Calculated properties

Q: What does r2SCAN+rVV10 give for a free-standing (101) film of 8 cation layers cut from monoclinic (P21/c) Hf0.5Zr0.5O2 (Hf and Zr in alternate planes, with 3 H2O taken up on each face per 41 Å² cell) (remark: not checked against measurements)?
A: The average metal–H₂O bond length of surface μ_1-H₂O is 2.34 angstrom and the average Bader charge of surface H₂O bonded to 1 cation is 0.02 e.